RbGaSn2F8 (P-1) was studied in r2SCAN+rVV10, where its formation energy relative to the convex hull equals 19 meV/atom, its atomisation energy per atom equals 4.23 eV per atom, its ρ equals 4.74 g/cc and its ΔHf (incl. SOC) equals -2.733 eV per atom. Within r2SCAN + spin-orbit coupling, Ca4 N5 Re1 (I4, No. 79) is found to have a spin splitting ΔEVB of 21 meV, a VB spin-splitting coefficient α of 0.20 eV Å and a CB spin splitting of 100 meV. Eu1 Ge1 O6 Sb1 (P312, No. 149) was studied in r2SCAN, where its size of the spin moment per europium atom with spin-orbit interaction included equals 5.94 μB and its total spin magnetic moment with spin-orbit coupling equals 5.98 μB per formula unit. Te4 V1 (P4/mcc, No. 124) was studied in r2SCAN+rVV10, where its 3d orbital population per V atom (occupied states) equals 3.9, its normalized first moment of the occupied V 3d projected density of states about the VBM equals -1.59 eV, its 5s orbital population per Te atom (occupied states) equals 1.9, its normalized first moment of the occupied Te 5s projected density of states about the VBM equals -11.22 eV, its 5p orbital population per Te atom (occupied states) equals 4.1 and its normalized first moment of the occupied Te 5p projected density of states about the VBM equals -2.93 eV. Within r2SCAN+rVV10, ordered RbHg₀.₅Cd₀.₅Br₃ (C2/m, No. 12) is found to have a mean Rb Bader volume of 30.1 Å³, a mean Hg Bader volume of 21.1 Å³, a mean Cd Bader volume of 16.9 Å³ and a mean Br Bader volume of 37.8 Å³. Within r2SCAN, Ag5 Pd2 Sr4 (P2/m, No. 10) is found to have an optical dielectric constant (real part, 633 nm) of -4.4 and an imaginary part of the relative permittivity at 633 nm of 11. Within r2SCAN+rVV10, K2 Pd3 Pt1 Se6 (R3̄m, No. 166) is found to have a mean atomic volume of 24.7 Å3/atom. Nb1 Pd14 Zr1 (P4/mmm, No. 123) was studied in r2SCAN, where its hyperbolic bandwidth equals 0.00 eV and its avg. Im ε_inter for λ from 800 to 2500 nm equals 39. Ag1 Ba1 Se1 Te2 Y1 (C2/m, No. 12) was studied in r2SCAN+rVV10, where its average net Bader charge per Ag atom equals 0.00 e, its average net Bader charge per Ba atom equals 1.43 e, its average net Bader charge per Y atom equals 1.90 e, its average net Bader charge per Te atom equals -1.03 e and its average net Bader charge per Se atom equals -1.27 e. Within r2SCAN+rVV10, Ag2 As4 Sr3 (C2/m, No. 12) is found to have an unscreened free-electron (Drude) plasma energy of 1.74 eV, a minimum Drude plasma frequency over polarization directions of 0.52 eV, a lowest-energy plasmon of 12.98 eV, a solar-weighted absorptance of an optically thick sample of 57 %, a VLT (10 nm film) of 38 % and a hyperbolic bandwidth of 0.27 eV. Within r2SCAN, Ca2 Ir2 Sn3 Zn1 (Cm, No. 8) is found to have a hyperbolic bandwidth of 0.00 eV and an avg. Im ε_inter for λ from 800 to 2500 nm of 29. Within r2SCAN, Mn1 Pd1 Rh6 (P4/mmm, No. 123) is found to have a mean Mn Bader volume of 9.7 Å³, a mean Rh Bader volume of 14.5 Å³ and a mean Pd Bader volume of 13.9 Å³.